CdZnSSe (Pmm2), Ga substituting for Zn (site 2 of 3), 1 in 6 by r²SCAN → ΔE_sub 1.55 eV
paramontroseite vanadium(IV) oxide, hydrogen on the oxygen site (H(O)) (site 1 of 2), 1 of 16 replaced by r2SCAN+rVV10 → ΔE_sub 3.83 eV
ZnRhCa (C2/m), cadmium on the zinc site (Cd(Zn)), 1 of 12 replaced by r2SCAN+D3(BJ) (remark: doubtful: it includes the strain energy of another functional's geometry) → ΔE_sub 0.40 eV
Mo2TiWS8 (Pmm2), antimony on the molybdenum site (Sb(Mo)) (site 2 of 2), 1 of 4 replaced by r2SCAN+D3(BJ)-ATM → ΔE_sub 4.16 eV